When the reaction RuO4 → RuO4 (which only trades O with the surface, and is left with no bond to it) on (101) surface of α-cristobalite SiO<sub>2</sub> with an areal chlorine density of 4.9 nm⁻² (simulation cell cross-section 1.63 nm²) is calculated with r2SCAN+rVV10, the Ru-O distance at the transition state (a bond that the reaction forms) is 2.04 Å, the O-Si distance at the transition state (a bond that the reaction forms) is 1.67 Å, the O-Si distance at the transition state (a bond that the reaction breaks) is 2.55 Å and the lower bound on the transition state's imaginary frequency is 71 cm-1.
When the reaction MoO2Br* + H2 → MoHO2* + HBr on TiN(111) covered by a full O layer sitting where the next N layer would be, one-third H-terminated, with the O-MoO<sub>2</sub>Br* formed by O-H* + MoO<sub>2</sub>Br<sub>2</sub> → O-MoO<sub>2</sub>Br* + HBr (simulation cell cross-section 0.93 nm²) is calculated with RPBE//r2SCAN+rVV10 (remark: not checked against measurements; a structure isn't fully relaxed), the reaction energy (from the separated reactants to the adsorbed products) is 1.21 eV, the reaction energy (from the separated reactants to the separated products) is 1.19 eV and the desorption energy of the gaseous product is -0.02 eV.
We ran rev-vdW-DF2//r2SCAN+rVV10 on the reaction Mo(C6H6)2 → C12H11Mo* + H* (by C-H scission) at a full inhibitor layer of aniline (bound by aniline → C6H6N* + ½ H2; 2.7 per nm²), less one molecule per cell, on bare W(110) (1.48 nm² cell) (remark: not checked against measurements; a spectator ligand has slipped on or left its metal; a structure isn't fully relaxed; other bonds change too) and found that its reaction energy (from the separated reactants to the adsorbed products) is -2.32 eV.
When the reaction O-H* + HfCp(NMe2)3 → O-Hf(C5H5)(NMe2)2* + HNMe2 (HfCp(NMe2)3 = (cyclopentadienyl)tris(dimethylamido)hafnium) at a full inhibitor layer of octylphosphonic acid (bound by OctPO3H2 + OH* → PC8H17O3* + H* + H2O; 5.0 per nm²), less one molecule per cell, on a-HfO<sub>2</sub> (6.7 OH/nm²) (lateral cell area 1.19 nm², under 10 Pa of gas) is calculated with transition-state theory on r2SCAN+rVV10 (remark: not checked against measurements; from a constrained structure, not a true saddle; one patch of a glass that a learned potential made; the reference layer relaxed to a lower form; with estimated vibrations), the log10 of the prefactor of the reaction from the adsorbed state in s⁻¹ (250 °C) is 8.1 and the log10 of the rate constant of the reaction from the adsorbed state in s⁻¹ (250 °C) is -63.5.
When a full inhibitor layer of isopropanol (bound by iPrOH → C3H7O* + ½ H2) on Cu(111) (clean surface) (surface cell area 1.48 nm², 3.4 molecules nm⁻²) is calculated with RPBE//r2SCAN+rVV10 (remark: r2SCAN+rVV10 missed its lab check on layers' densities and losses), the mean reaction energy per molecule is 0.77 eV.
When the reaction Hf(NMe2)4 → Hf(NMe2)3* + NMe2* (Hf(NMe2)4 = tetrakis(dimethylamido)hafnium) at a full inhibitor layer of octylphosphonic acid (bound by OctPO3H2 → PC8H18O3* + ½ H2; 5.7 per nm²), less one molecule per cell, on Ru(0001) (clean surface) (lateral cell area 1.57 nm², under 10 Pa of gas) is calculated with transition-state theory on r2SCAN+rVV10 (remark: not checked against measurements; a surface atom is drawn up, over an unknown barrier; from a constrained structure, not a true saddle; the reference layer relaxed to a lower form; with estimated vibrations), the log10 of the prefactor of the reaction from the adsorbed state in s⁻¹ (250 °C) is 8.6 and the log10 of the rate constant of the reaction from the adsorbed state in s⁻¹ (250 °C) is -75.3.